First-principles data

When the reaction Rh(C2H4)2(Cp)* → Rh(C2H4)2* + (Cp)* on Rh(211) precovered with 7.9 NH per nm² (1.78 nm² cell) is calculated with harmonic transition-state theory on r2SCAN+rVV10//rev-vdW-DF2 (remark: the same calculation in rev-vdW-DF2 missed its lab check on clean surfaces' barriers; the slab's lower magnetic state isn't used; may be too fast, as any rise to the separated fragments isn't counted), the lg(k_fwd/s⁻¹) at 200 °C is 5.0, the lg(k_fwd/s⁻¹) at 300 °C is 6.0 and the lg(k_fwd/s⁻¹) at 400 °C is 6.7.